Relaxed structures from a DFT study of these cases:
- C on O's site with added H near the interface of amorphous HfO2 on amorphous InGaZnO4
- C on O's site near the interface of amorphous HfO2 on amorphous InGaZnO4

They can include metastable forms and reference structures, such as a clean host or a free molecule. Learned potentials proposed many of the starting structures, and made any amorphous part.

A periodic cell (CGa20Hf40In20O159Zn20, charge +3, net moment 1 μB), relaxed in r2SCAN:
260
Lattice="11 0 0 0 11 0 0 0 26.3517" pbc="T T T"
O 6.07 8.349 0.09
O 0.166 1.857 0.174
In 1.726 9.179 0.231
O 5.243 0.022 0.388
O 4.343 5.609 0.446
O 10.723 4.612 0.49
O 3.44 8.16 0.655
C 9.986 5.528 0.797
Zn 5.282 1.985 0.924
In 9.254 2.33 1.042
Ga 1.591 4.158 1.094
O 0.104 7.727 1.05
O 7.63 9.782 1.489
Zn 6.972 7.475 1.584
In 1.733 1.038 1.73
In 4.818 9.492 1.733
O 0.628 10.242 1.666
O 7.091 5.386 1.754
In 9.646 9.553 1.901
Zn 7.249 0.543 2.125
O 3.684 2.066 2.07
O 1.819 5.601 2.098
O 6.806 2.43 2.153
In 3.72 6.461 2.294
O 1.186 2.985 2.421
O 8.706 7.53 2.463
Ga 0.657 6.94 2.635
O 3.125 10.45 2.578
O 9.218 0.892 2.712
Ga 8.739 5.586 2.68
O 9.28 3.73 2.795
O 5.372 7.72 2.782
Zn 6.091 4.053 2.918
O 1.987 7.993 3.137
O 5.833 10.777 3.373
Zn 3.048 3.203 3.542
O 4.415 4.704 3.535
Zn 4.179 0.766 3.58
Ga 1.643 9.734 3.585
O 10.48 6.038 3.729
O 10.371 9.332 3.932
O 1.207 0.611 4.014
Zn 8.256 2.44 3.976
In 0.143 4.002 3.973
O 7.808 5.958 4.471
In 10.203 0.396 4.643
In 9.152 7.73 4.645
O 3.692 6.897 4.846
In 5.804 7.3 4.784
O 6.741 3.303 4.92
O 1.955 4.051 4.925
Ga 6.81 10.422 4.877
O 7.307 8.704 5.06
O 3.713 1.791 5.164
O 10.191 2.653 5.234
O 8.157 0.697 5.264
O 2.353 9.633 5.345
In 3.667 4.971 5.642
Ga 7.278 4.806 5.842
Zn 5.391 2.161 5.997
In 2.044 0.662 6.09
Ga 3.022 8.099 6.051
O 5.708 5.713 6.248
O 5.877 0.142 6.289
O 0.03 10.707 6.494
O 9.872 7.568 6.579
O 4.784 8.467 6.705
Zn 0.368 8.789 6.924
Ga 10.627 3.091 6.994
Ga 7.717 1.012 7.129
O 1.82 7.454 7.26
O 8.318 4.884 7.356
O 0.042 4.813 7.464
Ga 4.859 10.146 7.48
O 0.998 1.939 7.598
O 6.44 2.312 7.625
O 3.32 4.587 7.624
Ga 9.699 6.121 7.662
O 3.147 10.786 7.731
O 9.184 2.179 7.785
Zn 5.58 6.981 7.77
O 8.464 10.585 8.016
Zn 1.725 5.651 8.107
In 10.395 0.402 8.443
O 7.249 7.25 8.691
In 7.767 3.493 8.926
O 0.594 9.54 8.862
O 5.779 10.443 9.009
Zn 1.99 2.293 9.189
Ga 4.184 4.559 9.328
O 4.533 6.471 9.292
In 7.566 9.195 9.25
Ga 2.375 10.037 9.277
Zn 5.458 1.411 9.437
O 10.265 6.705 9.368
O 3.907 2.691 9.547
O 6.083 4.482 10.039
O 3.647 8.926 9.97
O 2.391 5.437 10.112
Ga 10.886 8.371 10.14
O 7.155 1.954 10.228
O 2.114 0.494 10.3
O 10.079 0.936 10.4
O 8.999 3.991 10.575
In 6.336 6.606 10.579
Ga 3.159 7.174 10.57
O 9.249 9.065 10.612
Ga 9.615 5.71 10.803
O 1.313 2.787 10.954
O 1.405 7.932 11.094
O 6.47 8.782 11.069
Ga 4.912 9.856 11.101
O 5.033 0.682 11.291
In 8.287 0.657 11.338
Zn 0.615 0.601 11.578
In 3.363 1.85 11.585
Ga 1.687 4.437 11.646
O 8.171 6.451 11.642
Zn 6.744 3.346 11.695
O 10.977 5.218 11.923
O 4.541 6.76 11.906
O 3.483 3.937 12.116
In 9.84 3.233 12.435
O 0.226 9.927 12.549
In 8.56 8.457 12.566
O 4.199 9.412 12.757
O 7.893 2.172 12.857
Ga 4.455 5.225 12.892
Ga 1.034 8.318 12.978
O 8.031 10.512 13.005
O 10.723 1.542 13.19
O 6.186 4.537 13.16
O 2.598 0.998 13.315
O 1.99 6.661 13.436
O 10.366 7.474 13.367
Zn 5.482 8.228 13.443
O 1.142 3.899 13.596
Zn 7.751 5.81 13.745
O 7.189 7.634 13.852
Zn 10.214 10.698 13.938
O 9.35 4.591 13.995
Hf 0.194 5.713 14.13
Zn 3.246 10.303 14.123
Hf 1.376 2.099 14.45
Hf 7.372 0.957 14.588
O 4.233 5.477 14.722
O 1.83 8.834 14.719
O 5.605 2.231 15.021
Hf 2.975 7.102 15.244
O 4.689 8.187 15.283
Hf 5.666 4.207 15.364
O 8.902 10.846 15.378
O 0.609 0.283 15.501
O 8.378 2.341 15.702
O 7.312 5.22 15.743
O 6.037 10.812 15.684
O 2.827 2.572 15.835
O 1.626 5.639 15.827
O 0.043 2.749 15.938
O 10.172 5.999 15.921
O 3.294 10.695 16.038
Hf 9.178 4.237 16.191
Hf 9.936 1.117 16.55
Hf 4.468 1.232 16.471
Hf 5.835 9.01 16.705
Hf 1.304 9.726 16.68
O 7.519 8.038 16.87
O 2.409 7.843 17.114
O 10.806 8.247 17.108
O 5.328 4.227 17.295
Hf 0.594 6.396 17.428
Hf 1.73 3.313 17.47
O 10.874 4.319 17.632
O 10.456 10.592 17.829
O 5.096 7.369 17.867
O 5.804 1.433 17.988
O 8.308 4.558 17.978
Hf 6.752 6.062 18.059
Hf 9.029 8.743 18.074
O 3.417 2.214 18.244
O 9.319 1.974 18.297
O 2.212 10.263 18.35
O 2.11 5.074 18.549
O 5.091 9.885 18.474
O 7.947 10.391 18.53
O 0.98 2.028 18.77
Hf 3.561 8.462 18.938
Hf 5.17 3.179 19.079
O 8.124 7.143 19.115
Hf 9.831 3.781 19.292
O 10.598 6.046 19.315
Hf 9.653 0.427 19.62
O 5.835 5.234 19.643
O 1.68 7.695 19.62
Hf 6.285 0.231 19.656
Hf 2.497 0.824 19.686
O 9.985 8.807 19.939
O 6.8 2.436 20.084
O 4.506 1.224 20.355
Hf 1.394 5.707 20.352
O 8.645 4.781 20.549
O 0.462 0.128 20.648
O 4.269 7.565 20.614
O 2.954 9.862 20.584
O 4.13 3.777 20.739
O 9.646 2.2 20.785
Hf 9.261 6.744 20.832
O 8.085 0.129 20.885
O 0.399 4.023 20.86
Hf 0.835 9.043 20.932
O 5.924 9.907 21.408
O 2.212 1.939 21.484
Hf 4.693 5.666 21.491
Hf 7.505 3.485 21.622
O 0.197 6.997 21.705
O 7.818 7.828 21.775
Hf 0.319 2.26 21.913
O 2.584 5.896 21.949
Hf 4.152 2.27 22.249
O 6.52 5.152 22.234
Hf 4.144 9.146 22.193
Hf 7.751 9.766 22.329
O 10.031 9.4 22.512
O 2.064 8.658 22.578
O 3.983 0.152 22.814
O 6.179 2.339 22.812
O 8.971 5.747 22.813
O 5.12 7.323 23.048
O 4.194 4.238 23.147
O 8.666 3.001 23.225
Hf 1.563 6.915 23.396
Hf 7.18 6.716 23.467
O 0.512 0.806 23.58
O 0.34 3.355 23.731
O 8.555 0.143 23.883
O 7.307 8.727 24.111
Hf 10.369 10.28 24.146
Hf 9.665 4.548 24.213
O 3.417 2.095 24.33
O 6.161 0.26 24.473
Hf 7.363 1.952 24.511
O 0.06 6.079 24.542
O 3.991 9.164 24.479
O 2.981 6.268 24.653
Hf 4.157 0.129 24.806
O 0.615 8.625 24.843
O 5.897 5.751 24.888
Hf 1.414 2.019 24.974
Hf 4.163 4.293 25.096
O 8.446 6.276 25.201
Hf 4.565 7.335 25.327
O 5.761 3.044 25.669
O 8.519 3.552 25.701
Hf 10.058 7.395 25.707
O 9.331 9.352 25.843
Hf 7.256 10.021 25.758
O 2.306 0.248 25.934
O 2.332 3.661 25.936
O 7.962 0.993 26.307
Zn 6.987 4.808 26.254

A periodic cell (CGa20Hf40In20O159Zn20, charge +4), relaxed in r2SCAN:
260
Lattice="11 0 0 0 11 0 0 0 26.3517" pbc="T T T"
O 7.866 0.933 0
O 5.893 8.41 0.108
O 5.264 0.046 0.39
O 4.428 5.812 0.594
O 3.313 8.151 0.745
In 9.563 2.298 0.891
Ga 1.276 4.177 0.875
O 8.162 7.379 0.858
Zn 5.277 1.979 0.987
Zn 6.191 6.763 1.267
O 10.266 7.466 1.413
C 9.061 6.913 1.546
O 7.672 9.747 1.63
O 0.825 10.079 1.639
In 9.752 9.846 1.711
In 1.91 0.955 1.789
O 6.953 5.058 1.816
In 4.878 9.462 1.768
Zn 7.309 0.557 2.068
O 0.841 2.771 2.063
O 1.508 5.489 2.067
O 3.712 2.04 2.218
O 6.635 2.285 2.427
In 3.432 6.499 2.374
O 9.366 0.889 2.559
O 9.255 3.692 2.733
O 3.238 10.39 2.7
Ga 8.547 5.406 2.782
Ga 0.443 6.843 2.756
O 5.256 7.625 2.787
Zn 5.898 3.935 3.051
O 1.832 7.861 3.128
O 5.855 10.678 3.379
Ga 1.721 9.649 3.531
Zn 3.046 3.165 3.58
O 4.28 4.74 3.591
Zn 4.3 0.739 3.687
In 0.111 3.878 3.816
O 10.124 9.25 3.797
Zn 8.159 2.415 3.911
O 10.337 5.994 3.929
O 1.21 0.519 3.971
O 7.724 6.017 4.433
In 10.198 0.346 4.585
O 1.876 3.99 4.828
In 5.703 7.316 4.779
In 9.139 7.702 4.816
O 3.575 6.898 4.89
Ga 6.854 10.381 4.857
O 6.718 3.342 4.97
O 7.282 8.646 5.084
O 8.165 0.703 5.183
O 3.701 1.768 5.224
O 10.213 2.592 5.181
O 2.223 9.532 5.358
In 3.561 4.969 5.668
Ga 7.232 4.852 5.87
In 2.014 0.607 6.079
Zn 5.369 2.169 6.061
Ga 2.991 8.085 6.15
O 5.658 5.745 6.246
O 5.921 0.137 6.268
O 10.994 10.697 6.461
O 9.877 7.593 6.703
O 4.776 8.476 6.688
Ga 10.653 3.071 6.93
Zn 0.394 8.805 6.964
Ga 7.733 1.017 7.088
O 8.305 4.915 7.354
O 1.815 7.446 7.376
O 0.047 4.78 7.481
Ga 4.886 10.159 7.466
O 1.006 1.914 7.585
O 6.46 2.301 7.641
O 3.274 4.558 7.637
O 9.192 2.192 7.743
Ga 9.725 6.091 7.711
O 3.144 10.729 7.695
Zn 5.585 7.002 7.78
O 8.474 10.588 7.979
Zn 1.699 5.637 8.202
In 10.393 0.415 8.435
O 7.248 7.277 8.699
In 7.797 3.485 8.929
O 0.602 9.568 8.871
O 5.794 10.451 8.997
Zn 2.007 2.291 9.178
Ga 4.202 4.555 9.336
O 4.533 6.461 9.287
In 7.584 9.221 9.257
Ga 2.395 10.033 9.284
O 10.298 6.686 9.405
Zn 5.491 1.413 9.454
O 3.932 2.69 9.537
O 6.109 4.492 10.033
O 3.674 8.925 9.973
O 2.401 5.44 10.144
Ga 10.904 8.378 10.143
O 7.184 1.962 10.249
O 2.143 0.498 10.295
O 10.095 0.948 10.396
O 8.984 4.004 10.613
In 6.356 6.62 10.581
Ga 3.176 7.179 10.581
O 9.27 9.076 10.614
Ga 9.625 5.717 10.843
O 1.352 2.787 10.956
O 1.424 7.955 11.099
O 6.495 8.805 11.082
Ga 4.924 9.857 11.116
O 5.054 0.679 11.294
In 8.319 0.675 11.37
Zn 0.634 0.618 11.574
In 3.39 1.855 11.585
Zn 6.806 3.386 11.7
Ga 1.713 4.43 11.676
O 8.185 6.477 11.665
O 4.571 6.766 11.905
O 10.99 5.206 11.95
O 3.528 3.941 12.114
In 9.86 3.254 12.48
In 8.594 8.483 12.582
O 0.253 9.955 12.576
O 4.207 9.405 12.766
O 7.933 2.196 12.888
Ga 4.496 5.229 12.893
Ga 1.059 8.343 12.988
O 8.107 10.54 13.05
O 10.767 1.564 13.204
O 6.238 4.571 13.174
O 2.641 1.019 13.333
O 2.012 6.687 13.446
O 10.395 7.486 13.376
Zn 5.513 8.24 13.444
O 1.192 3.922 13.609
Zn 7.793 5.851 13.774
O 7.223 7.674 13.882
O 9.379 4.614 14.043
Zn 10.252 10.733 13.975
Zn 3.282 10.322 14.136
Hf 0.226 5.732 14.15
Hf 1.417 2.118 14.464
Hf 7.444 1 14.631
O 4.268 5.494 14.722
O 1.86 8.858 14.738
O 5.672 2.269 15.032
Hf 3.008 7.114 15.246
O 4.724 8.203 15.29
Hf 5.717 4.247 15.371
O 8.971 10.908 15.441
O 0.659 0.324 15.553
O 6.091 10.839 15.681
O 8.433 2.387 15.768
O 2.87 2.607 15.838
O 7.353 5.275 15.795
O 1.653 5.656 15.84
O 0.097 2.807 15.96
O 10.207 6.035 15.951
O 3.357 10.722 16.052
Hf 9.215 4.277 16.241
Hf 4.52 1.273 16.462
Hf 10.008 1.171 16.632
Hf 5.875 9.05 16.688
Hf 1.349 9.739 16.686
O 7.575 8.108 16.904
O 2.454 7.854 17.114
O 10.844 8.287 17.16
O 5.367 4.235 17.294
Hf 0.623 6.424 17.448
Hf 1.765 3.348 17.463
O 10.89 4.346 17.693
O 5.136 7.384 17.862
O 10.469 10.618 17.907
O 5.858 1.431 17.985
O 8.328 4.625 18.049
Hf 6.811 6.124 18.072
Hf 9.073 8.796 18.126
O 3.49 2.26 18.232
O 9.383 2.036 18.379
O 2.266 10.233 18.36
O 2.135 5.131 18.547
O 5.144 9.886 18.484
O 7.996 10.444 18.597
O 1.065 1.949 18.658
Hf 3.636 8.451 18.924
Hf 5.262 3.171 19.052
O 8.127 7.222 19.169
Hf 9.81 3.889 19.366
O 10.591 6.123 19.354
Hf 2.577 0.856 19.616
O 5.888 5.247 19.64
O 1.745 7.721 19.596
Hf 6.327 0.219 19.692
Hf 9.65 0.466 19.697
O 6.882 2.43 20.099
O 10.015 8.872 20.066
O 4.57 1.239 20.334
Hf 1.382 5.731 20.338
O 4.322 7.564 20.649
O 2.995 9.881 20.581
O 0.458 0.154 20.696
O 4.182 3.778 20.693
O 0.488 3.987 20.721
O 8.733 4.899 20.761
O 9.607 2.271 20.888
Hf 9.237 6.964 20.937
Hf 0.971 9.057 20.89
O 8.129 0.059 21.001
O 2.305 1.962 21.366
Hf 4.709 5.61 21.404
O 5.887 9.991 21.413
Hf 7.571 3.483 21.653
O 0.272 7.086 21.698
O 7.634 7.975 21.816
Hf 0.415 2.253 21.854
O 2.612 5.874 21.93
Hf 4.182 2.269 22.223
O 6.534 5.183 22.237
Hf 4.146 9.204 22.188
Hf 7.625 9.882 22.527
O 2.122 8.652 22.577
O 4.029 0.167 22.845
O 6.228 2.303 22.842
O 9.084 6.328 22.964
O 4.247 4.241 23.108
O 9.776 9.202 23.082
O 5.119 7.581 23.258
O 8.627 3.27 23.353
Hf 1.609 6.894 23.373
O 0.764 0.875 23.467
O 0.44 3.431 23.545
Hf 7.079 6.675 23.499
O 8.693 0.478 23.747
O 3.381 2.151 24.242
O 7.624 8.537 24.37
Hf 10.41 10.712 24.387
O 6.291 10.953 24.356
Hf 7.421 1.936 24.543
Hf 9.765 4.569 24.484
O 0.066 6.238 24.546
Hf 9.684 7.791 24.607
O 2.968 6.185 24.69
O 3.696 9.305 24.731
Hf 4.224 0.254 24.831
O 0.572 8.817 24.833
O 5.814 5.749 24.949
Hf 1.34 2.219 24.959
Hf 4.185 4.293 25.054
O 8.423 5.995 25.176
Hf 4.431 7.405 25.373
O 5.689 2.963 25.682
O 8.444 3.386 25.787
O 10.841 1.132 25.918
O 9.377 9.572 25.889
Hf 7.255 9.915 25.942
O 2.435 0.496 26.052
O 2.546 3.578 26.1
O 10.9 3.808 26.089
Zn 7.054 4.688 26.207
In 1.916 9.385 26.269

A periodic cell (CGa20Hf40In20O159Zn20, charge +4), relaxed in r2SCAN:
260
Lattice="11 0 0 0 11 0 0 0 26.3517" pbc="T T T"
O 7.874 0.949 0.039
Zn 7.25 5.175 0
O 6.072 8.328 0.251
O 4.438 5.643 0.404
C 0.606 6.298 0.391
O 5.279 10.984 0.412
O 0.206 7.298 0.741
O 3.43 8.194 0.724
Ga 1.209 4.248 0.808
In 9.486 2.334 0.854
Zn 5.277 1.933 1.062
O 0.849 9.919 1.627
O 7.732 9.722 1.661
O 0.781 2.602 1.76
Zn 7.073 7.553 1.787
In 9.782 9.368 1.77
In 1.905 0.835 1.872
O 7.218 5.499 1.905
In 4.788 9.542 1.855
Zn 7.378 0.614 2.074
In 3.631 6.497 2.126
O 6.719 2.504 2.247
O 1.991 5.07 2.24
O 3.696 1.991 2.275
O 8.938 7.447 2.463
O 9.417 3.805 2.623
O 9.247 1.089 2.775
Zn 6.11 4.192 2.913
Ga 8.901 5.574 2.903
O 5.273 7.721 2.899
O 3.107 10.352 2.949
O 1.919 7.506 3.041
Zn 3.101 3.592 3.066
O 5.864 10.883 3.225
Ga 1.566 9.249 3.464
O 4.476 4.924 3.602
In 0.176 3.085 3.709
Zn 8.19 2.532 3.826
Zn 4.214 0.831 3.874
O 10.489 9.367 3.851
Ga 1.34 5.968 3.992
O 1.077 1.036 4.099
O 10.501 5.963 4.064
O 1.75 4.104 4.563
O 7.814 5.98 4.559
In 10.1 0.316 4.675
In 9.297 7.731 4.655
In 5.874 7.193 4.783
Ga 6.729 10.371 4.77
O 6.776 3.301 4.947
O 7.342 8.682 4.961
O 3.67 2.16 5.345
O 9.955 2.621 5.289
O 2.714 6.369 5.272
O 1.957 9.364 5.323
O 8.054 0.554 5.355
In 3.602 4.49 5.705
O 5.32 0.036 5.775
Ga 7.263 4.79 5.89
Zn 5.481 2.086 5.992
In 1.939 0.655 6.056
O 5.59 5.638 6.196
Ga 2.781 7.937 6.185
O 4.641 8.284 6.454
O 10.955 10.793 6.537
O 9.85 7.646 6.649
Ga 10.594 3.167 6.956
Zn 0.313 8.885 7.006
Ga 7.925 1.015 7.177
Ga 4.738 10.038 7.206
O 8.275 4.894 7.413
O 0.027 4.87 7.46
O 0.99 2.015 7.557
O 6.504 2.135 7.601
O 3.019 10.605 7.584
O 3.194 4.475 7.708
Ga 9.669 6.15 7.676
Zn 5.473 6.92 7.723
O 1.798 7.618 7.695
O 9.232 2.242 7.872
Zn 1.704 5.697 8.163
O 8.581 10.635 8.166
In 10.483 0.52 8.584
O 7.153 7.26 8.614
O 5.826 10.393 8.584
O 0.498 9.62 8.926
In 7.728 3.464 8.958
Zn 2.057 2.337 9.111
In 7.525 9.191 9.181
Ga 2.339 9.956 9.231
Zn 5.489 1.251 9.326
O 4.481 6.42 9.263
Ga 4.16 4.503 9.373
O 10.187 6.716 9.405
O 3.975 2.612 9.507
O 6.07 4.471 10.025
O 3.639 8.893 9.957
O 2.097 0.468 10.199
O 7.112 1.903 10.248
O 2.369 5.407 10.157
Ga 10.826 8.384 10.153
O 10.068 1.069 10.533
In 6.316 6.612 10.531
Ga 3.116 7.144 10.545
O 8.899 3.994 10.638
O 9.193 9.108 10.636
Ga 9.588 5.694 10.838
O 1.39 2.742 10.922
O 6.431 8.803 10.996
O 5.007 0.541 11.146
O 1.373 7.943 11.075
Ga 4.825 9.743 11.174
In 8.252 0.586 11.349
In 3.403 1.794 11.506
Zn 0.667 0.622 11.59
O 8.139 6.474 11.637
Zn 6.768 3.336 11.696
Ga 1.712 4.38 11.665
O 10.96 5.136 11.921
O 4.543 6.752 11.872
O 3.571 3.898 12.033
In 9.81 3.176 12.421
In 8.565 8.459 12.587
O 0.258 9.956 12.574
O 4.16 9.34 12.828
O 7.898 2.138 12.879
Ga 4.483 5.207 12.851
Ga 1.039 8.329 12.969
O 8.069 10.502 13.073
O 10.788 1.576 13.244
O 6.221 4.541 13.154
O 2.655 1.001 13.286
O 10.375 7.455 13.326
O 1.985 6.689 13.433
Zn 5.486 8.184 13.494
O 1.268 3.932 13.576
Zn 7.779 5.802 13.716
O 7.202 7.626 13.873
O 9.373 4.569 14.006
Zn 10.272 10.734 13.978
Hf 0.211 5.697 14.104
Zn 3.235 10.316 14.162
Hf 1.449 2.128 14.435
Hf 7.459 0.98 14.639
O 4.245 5.491 14.678
O 1.83 8.848 14.744
O 5.688 2.26 15.031
Hf 2.976 7.101 15.238
Hf 5.688 4.241 15.347
O 4.7 8.178 15.323
O 9.007 10.913 15.445
O 0.693 0.327 15.56
O 6.098 10.831 15.689
O 8.464 2.379 15.762
O 2.902 2.612 15.816
O 7.335 5.257 15.761
O 1.639 5.628 15.823
O 0.14 2.825 15.93
O 10.194 6.028 15.903
O 3.372 10.707 16.071
Hf 9.187 4.283 16.211
Hf 4.523 1.274 16.459
Hf 10.05 1.191 16.627
Hf 5.837 9.061 16.709
Hf 1.326 9.723 16.696
O 7.538 8.109 16.913
O 2.415 7.833 17.114
O 10.808 8.282 17.147
O 5.346 4.239 17.272
Hf 1.757 3.357 17.425
Hf 0.591 6.416 17.411
O 10.86 4.346 17.674
O 5.109 7.395 17.883
O 10.444 10.616 17.902
O 5.847 1.438 17.987
O 8.303 4.639 18.031
Hf 6.789 6.136 18.056
Hf 9.05 8.806 18.123
O 3.475 2.272 18.221
O 9.375 2.045 18.372
O 2.24 10.216 18.372
O 2.102 5.145 18.528
O 5.121 9.899 18.506
O 1.05 1.923 18.573
O 7.97 10.446 18.617
Hf 3.617 8.455 18.948
Hf 5.241 3.182 19.038
O 8.12 7.219 19.166
Hf 9.777 3.903 19.349
O 10.565 6.138 19.333
Hf 2.552 0.869 19.597
O 5.853 5.253 19.607
O 1.729 7.739 19.621
Hf 6.299 0.233 19.708
Hf 9.619 0.481 19.683
O 6.862 2.456 20.092
O 9.998 8.872 20.054
O 4.546 1.258 20.331
Hf 1.344 5.737 20.31
O 2.978 9.918 20.602
O 0.424 0.173 20.675
O 4.132 3.793 20.666
O 0.466 3.983 20.682
O 4.304 7.576 20.657
O 8.733 4.923 20.775
O 9.567 2.296 20.888
Hf 9.227 6.974 20.923
Hf 0.947 9.082 20.893
O 8.107 0.106 21.01
O 2.263 1.973 21.335
Hf 4.67 5.612 21.363
O 5.877 10.012 21.436
Hf 7.56 3.487 21.655
O 0.23 7.099 21.705
O 7.644 8.013 21.774
Hf 0.376 2.265 21.854
O 2.589 5.856 21.894
Hf 4.128 2.314 22.211
O 6.508 5.212 22.166
Hf 4.123 9.286 22.23
O 2.111 8.683 22.578
Hf 7.636 9.952 22.554
O 6.2 2.332 22.823
O 4.034 0.228 22.873
O 4.255 4.286 23.119
O 8.992 6.283 23.087
O 9.715 9.245 23.055
O 5.091 7.613 23.234
Hf 6.989 6.777 23.347
Hf 1.67 6.899 23.338
O 8.581 3.289 23.381
O 0.694 0.872 23.454
O 0.358 3.438 23.535
O 8.643 0.485 23.812
O 3.224 2.179 24.152
O 7.573 8.544 24.357
Hf 10.383 10.715 24.412
O 6.291 10.974 24.364
Hf 9.706 4.603 24.505
O 0.132 6.218 24.467
Hf 7.34 1.998 24.573
Hf 9.699 7.779 24.578
O 3.036 6.315 24.675
O 0.571 8.861 24.803
O 3.813 9.364 24.75
Hf 4.262 0.416 24.858
O 5.993 5.782 24.907
Hf 1.258 2.235 24.967
Hf 4.195 4.266 25.085
Hf 4.591 7.394 25.4
O 5.437 2.595 25.549
O 8.808 6.201 25.601
O 8.245 3.518 25.804
O 10.767 1.091 25.901
O 9.344 9.417 25.945
Hf 7.243 9.944 25.941
O 2.464 3.657 25.99
O 10.814 3.74 26.031
O 2.456 0.523 26.09
In 2.018 9.411 26.148
